Calculated properties

Formula; System; Theory; Remark; Infrared intensity (per cell, field normal to the surface) [km/mol]
otherwise H-covered Si(110); band of the Si-H stretch of SiH bonded to three Si (3 modes per cell) at the reacting site before the step Cl* + H* → HCl(g) (at two bonded surface atoms (Si-Cl and Si-H)), 1.3 nm² cell; rev-vdW-DF2; not checked against measurements; 19
β-Si3N4(0001) with 6.0 NH2 and 6.0 NH per nm²; "band of the umbrella of CH3 bonded to N (mixed with the antisymmetric deformation of CH3 bonded to Si; 2 modes per cell) at the reacting site after the step N-H* + SiMe2(NMe2)2 → N-SiMe2(NMe2)* + HNMe2, 1.5 nm² cell"; PBEsol; "not checked against measurements; the product may have lower forms"; 2.3
(101) surface of α-cristobalite SiO₂ with 4.9 Q³ silanols/nm²; "band of the bend of OH bonded to Si (mixed with the motion of the slab's own bonds; Si-O stretch of OH bonded to Si; 2 modes per cell) at the reacting site before the step O-H* + GaMe3 → O-GaMe2* + CH4, simulation cell of 1.6 nm²"; r²SCAN+rVV10; not checked against measurements; 2.3